TPSS gives MgSiN₂ (#8) (remark: doubtful) an orientationally averaged effective hole mass (harmonic average) of 1.290 m0.

PBEsol gives PrTiGe (#129) (remark: doubtful: the cells may be in different spin or electronic states, so their differences needn't come from the stated change) an electronic density of states near the Fermi level (within about 0.2 eV) of 3.885 states/eV per atom and a spin polarisation near the Fermi level of 71.37 %.

RPA@r²SCAN predicts that CoAlSi (#62) has a heat of formation of -0.36 eV/atom.

HSE06 predicts that ScGa₂ (#191) has a calculated bandgap energy of 0.00 eV.

PBEsol predicts that LaMn₂Sn₂N (#65) has a magnetic moment per atom of 0.00 Bohr magnetons per atom.

HSE06 gives Li₆Ba₄TaNbN₈ (#5) a strong optical absorption onset E_onset at 10 μm⁻¹ of 3.817 eV, a R at 589 nm of 18.80 %, an index of refraction n for 589 nm light of 2.531, an optical extinction coefficient at a wavelength of 589 nm of 0.000, an index of refraction n for 193 nm light of 2.577 and an optical extinction coefficient at a wavelength of 193 nm of 1.797.

r²SCAN gives GaAlSTeSe (#1) a CBM effective mass of 0.33 m0.

MACE-MPA-0 (machine-learned potential) gives Ti₃Hf₃C₄ (#156) a mean atomic volume of 14.0 Å^3/atom.